Q: What does DFT-PBEsol give for Mg2CdZn2S5 (space group I-4m2)?
A: The elastic tensor component C13 is 56.96 GPa, the elastic tensor component C33 is 86.49 GPa, the elastic tensor component C44 is 31.71 GPa, the ν_H is 0.344, the v_L (polycrystal) is 5.263 km s⁻¹ and the polycrystalline shear wave velocity is 2.563 km s⁻¹.

Q: What does DFT-PBEsol give for CaNi2Cd (space group R-3m)?
A: The elastic tensor component C13 is 17.28 GPa, the elastic tensor component C33 is 73.92 GPa, the elastic tensor component C44 is 15.32 GPa, the ν_H is 0.311, the v_L (polycrystal) is 4.094 km s⁻¹ and the polycrystalline shear wave velocity is 2.143 km s⁻¹.

Q: What does DFT-PBEsol give for Ti2TaPd (space group P4/mmm)?
A: The elastic tensor component C13 is 132.5 GPa, the elastic tensor component C33 is 214.4 GPa, the elastic tensor component C44 is 81.88 GPa, the isotropically averaged Drude plasma energy is 5.219 eV, the Drude ħω_p (ab-plane component) is 5.761 eV and the Drude plasma frequency for light polarized along c is 3.917 eV.

Q: What does DFT-PBEsol give for NbCu2Ag (space group P4/mmm)?
A: The elastic tensor component C13 is 130.2 GPa, the elastic tensor component C33 is 197.5 GPa, the elastic tensor component C44 is 81.72 GPa, the isotropically averaged Drude plasma energy is 5.956 eV, the Drude ħω_p (ab-plane component) is 6.613 eV and the Drude plasma frequency for light polarized along c is 4.354 eV.

Task: estimate the DFT-r2SCAN result for CaLuS2 (space group P4/mmm).
Answer: elastic tensor component C13 22.58 GPa, elastic tensor component C33 217.4 GPa, elastic tensor component C44 42.95 GPa, ν_H 0.228, v_L (polycrystal) 5.389 km s⁻¹ and polycrystalline shear wave velocity 3.199 km s⁻¹

Task: estimate the DFT-HSE06 result for BeHgMg2S4 (space group R3m).
Answer: elastic tensor component C13 45.44 GPa, elastic tensor component C33 135.4 GPa, elastic tensor component C44 17.68 GPa, ν_H 0.356, v_L (polycrystal) 4.910 km s⁻¹ and polycrystalline shear wave velocity 2.324 km s⁻¹

Task: estimate the DFT-HSE06 result for Ta3Mg (space group P4/mmm).
Answer: elastic tensor component C13 80.36 GPa, elastic tensor component C33 130.4 GPa, elastic tensor component C44 75.94 GPa, ν_H 0.259, v_L (polycrystal) 3.985 km s⁻¹ and polycrystalline shear wave velocity 2.272 km s⁻¹

Q: What does N12 give for IrPd (space group P4/mmm)?
A: The elastic tensor component C13 is 211.9 GPa, the elastic tensor component C33 is 355.4 GPa, the elastic tensor component C44 is 152.1 GPa, the isotropically averaged Drude plasma energy is 7.545 eV, the Drude ħω_p (ab-plane component) is 7.701 eV and the Drude plasma frequency for light polarized along c is 7.222 eV.